Calculations on Sb incorporated on the Te sublattice in Hf3S3Se2Te (space group P3m1) (on 1 of 4 sublattice sites) with r2SCAN+D3(BJ) yield a N(E) within ~0.4 eV of EF of 0.152 states/eV per atom. Calculations on a (010) slab of AlInTe3 (space group P21/c) (film thickness 16.2 Å) with TASK (remark: doubtful: the cells may differ in a second way, such as a distortion that only some of them made, so their differences needn't come from the stated change) yield an ionization potential of 5.79 eV. Calculations on a (110) slab of ordered GaP0.5Sb0.5 (space group I-42d) (film thickness 16.3 Å) with HSE06 hybrid DFT yield a calculated energy gap of 1.41 eV. With MS-PBEl, we obtain for Br incorporated on the Se sublattice (next to 2 Bi and 1 Sb) in BiSbSe2Te (space group P-1) (on 1 of 12 sublattice sites) (remark: doubtful: it includes the strain energy of another functional's geometry) a substitution energy E_sub of 0.13 eV.